Calculated properties

| compound | system | theory | remark | result |
|---|---|---|---|---|
| zinc monoxide | Ga_Zn-V_Zn pair, in its lowest form at each charge | DD-r2SCAN | not checked against measurements | lowest eigenvalue of the elastic dipole tensor in charge state -1, with the Fermi level at the VBM (positive for lattice expansion) -0.9 eV; intermediate principal double-force moment of the defect (elastic dipole, positive = expansive), charge -1, Fermi level at the top of the valence band 0.3 eV; P_1 in the -1 charge state for E_F = E_v (elastic dipole principal values ordered P_1 ≥ P_2 ≥ P_3, positive for dilatation of the crystal) 0.5 eV |
| magnesium monoxide | Crᵢ defect, in the lowest form on its migration path | r2SCAN | the supercell may bias an open shell's anisotropy; not checked against measurements | lowest eigenvalue of the elastic dipole tensor in charge state +1, with the Fermi level at the VBM (positive for lattice expansion) 19.6 eV; intermediate principal double-force moment of the defect (elastic dipole, positive = expansive), charge +1, Fermi level at the top of the valence band 33.8 eV; P_1 in the +1 charge state for E_F = E_v (elastic dipole principal values ordered P_1 ≥ P_2 ≥ P_3, positive for dilatation of the crystal) 35.0 eV |